Computed values

AlAu₄ in P2₁3, No. 198, (001) slab, 10.4 Å film by DFT-PBEsol => mean density of states in a window of roughly ±0.2 eV centred on E_F 0.274 states/eV per atom
Sc₂Si₃ in Fdd2, No. 43, (100) slab, 6.7 Å film by DFT-PBEsol => mean density of states in a window of roughly ±0.2 eV centred on E_F 0.519 states/eV per atom
Al₂Ir₃Mo in P4/mmm, No. 123, (110) slab, 10.2 Å film by DFT-PBEsol => mean density of states in a window of roughly ±0.2 eV centred on E_F 0.638 states/eV per atom
IrFe₄, film with its surfaces parallel to the (110) planes, about 9 Å thick ({310} on the underlying cubic axes), with Mo for the outermost Fe by DFT-r2SCAN => mean density of states in a window of roughly ±0.2 eV centred on E_F 0.699 states/eV per atom, near-E_F spin polarization -16.70 %, largest on-site spin moment 3.013 μB
AuMn₄C₂As in P6̄m2, No. 187, (112̄0) slab, 5.9 Å film by HSE12s => mean density of states in a window of roughly ±0.2 eV centred on E_F 0.237 states/eV per atom, near-E_F spin polarization 33.84 %, largest on-site spin moment 3.963 μB
Ag2Sn, (100) film, about 7 Å thick, with Zr for the outermost Sn by DFT-r2SCAN (remark: doubtful) => mean density of states in a window of roughly ±0.2 eV centred on E_F 0.682 states/eV per atom
MgNi2Al in P4/mmm, (110) surface, 6.1 Å film by mBEEF => mean density of states in a window of roughly ±0.2 eV centred on E_F 0.589 states/eV per atom
diyttrium carbide electride, (101̄1) slab, 15.2 Å film by DFT-r2SCAN => mean density of states in a window of roughly ±0.2 eV centred on E_F 0.790 states/eV per atom